Computed values

GeSi₂ in I4₁/amd, #141 by PBEsol -> theoretical band-gap energy 0.36 eV
WO2F2 in Pmc21 by HSE06 -> theoretical band-gap energy 3.79 eV
LaAgCdSb₂ in P3m1, #156, +4.5% shear deformation between [11-20] and [1-100] by HSE06 -> theoretical band-gap energy 0.45 eV
MgYZnGe₂ in P3m1, #156 by r2SCAN -> theoretical band-gap energy 0.00 eV
Ga₄NP₂Sb in P3m1, #156 by HISS -> theoretical band-gap energy 0.00 eV
Pt₂Cu₅Ni in I4/mmm, #139, (100) plane strained biaxially by -2% by HSE06 -> theoretical band-gap energy 0.00 eV
Mg₂CdZnO₄ in P-4m2, #115, under uniaxial strain of -1% in the [001] direction by M06-SX -> theoretical band-gap energy 3.20 eV
Cu₂SnS₂Se in Cmc2₁, #36 by HSE03 -> theoretical band-gap energy 0.44 eV
Hf₂AlN₃ in Immm, #71 by HISS -> theoretical band-gap energy 0.00 eV
FeCu₄S₄ in I-42m, #121, under uniaxial strain of +3% in the [001] direction by HISS -> theoretical band-gap energy 0.00 eV
K₂ZnSiS₄ in I-4, #82 by HSE06 -> theoretical band-gap energy 4.45 eV
Ca4PSbO in I4mm by mBEEF -> theoretical band-gap energy 1.74 eV
Y₂RuNiZn in Imm2, #44, (001) plane strained biaxially by -1% by HSE06 -> theoretical band-gap energy 0.00 eV
Mg₂Zn₂S₃Te in P3m1, #156, at a pressure of 2 GPa by SCAN -> theoretical band-gap energy 0.62 eV
Ti2RuZn in P4/mmm, +2% uniaxial strain along [001], other dimensions held by PBEsol -> theoretical band-gap energy 0.00 eV
La₂Ni₂Sn in Immm, #71 by HISS+SOC -> theoretical band-gap energy 0.00 eV
Al2AsSb in P3m1, -3.6% biaxial strain in the (10-10) plane by mBJ -> theoretical band-gap energy 0.63 eV
Nb₃Te₂ in I4/mmm, #139, (001) plane strained biaxially by +1% by MN15-L -> theoretical band-gap energy 0.00 eV
HfPd in Pmma, #51 by HSE03+SOC -> theoretical band-gap energy 0.00 eV
Zr₄Sc₂C₃ in C2/m, #12 by r²SCAN+rVV10 -> theoretical band-gap energy 0.00 eV
KHBr2 in R-3m, on the lattice of KHCl2 by DD-r²SCANH -> theoretical band-gap energy 7.76 eV
MoGeO₂ in C2/m, #12 by r²SCAN+rVV10 -> theoretical band-gap energy 0.00 eV
ZnSiN2 in R3m, at 5 GPa by HSE06+D3(BJ) -> theoretical band-gap energy 2.20 eV
Rb₃LaCl₆ in C2/m, #12 by optB88-vdW -> theoretical band-gap energy 4.92 eV
CsNbCl₆ in R-3, #148, at a pressure of 8 GPa by DD-PBE0+SOC -> theoretical band-gap energy 3.56 eV
NiCuSb₂ in P-3m1, #164 by r2SCAN -> theoretical band-gap energy 0.00 eV
MgCd₃Zn₂Se₆ in P3m1, #156 by HSE06 -> theoretical band-gap energy 1.86 eV
MgCdZn₃Te₅ in R3m, #160 by GW (G0W0 from PBE) -> theoretical band-gap energy 2.00 eV
RbNaCa2AsSb in P4mm by HISS+SOC -> theoretical band-gap energy 1.61 eV
CaAg₂Te₂ in P-3m1, #164 by r²SCANh -> theoretical band-gap energy 1.99 eV
CuCl₃ in C2/m, #12 by HSE06+D3(BJ) -> theoretical band-gap energy 1.60 eV
LaCuAl₂Ga in I4mm, #107 by r2SCAN -> theoretical band-gap energy 0.00 eV